Task: estimate the PET-MAD-S 1.6 (machine-learned potential) result for NbTaC2 (#123).
Answer: ΔEf -0.72 eV/atom

Task: estimate the BLYP result for Cu2InGaO4 (P-3m1).
Answer: C33 331.4 GPa, C44 22.07 GPa, Poisson's ratio (Voigt–Reuss–Hill average) 0.352, polycrystalline P-wave velocity 5.267 km s⁻¹, vt (polycrystal) 2.519 km s⁻¹ and Debye temperature from elastic wave velocities 353.9 K

Task: estimate the DFT (LDA) result for Sb2GaAs3 (I-4m2).
Answer: volume 27.2 Å³ per atom

Q: What does DFT-PBEsol give for SnSiO4 (#12) (-1% biaxial strain parallel to (100))?
A: The ΔE vs. the undeformed cell is 0.755 meV per atom and the average in-plane stress (σxx + σyy)/2 (tensile > 0) is -0.620 GPa.